Calculations on a threefold-coordinated Si atom (neighbors Ge, O and Si) with F added near the interface of HfO₂/SiO₂ on Si₀.₅Ge₀.₅(001) biaxially strained to match Si (depth 0.6 Å in Si₀.₅Ge₀.₅ from interface 1, upper Si₀.₅Ge₀.₅(001)/SiO₂ interface) with DFT-HSE06 (remark: one site in one model; the site was built around H, so may be tight; a lower structure may be missing; not checked against measurements) yield a binding energy (positive if bound) relative to interstitial F 6.6 Å into the Si0.5Ge0.5 (Fermi level at the VBM of Si0.5Ge0.5) of 3.09 eV, a binding energy (positive if bound) relative to interstitial F 6.6 Å into the Si0.5Ge0.5 (Fermi level at mid-gap of Si0.5Ge0.5) of 3.40 eV and a binding energy (positive if bound) relative to interstitial F 6.6 Å into the Si0.5Ge0.5 (Fermi level at the CBM of Si0.5Ge0.5) of 3.03 eV.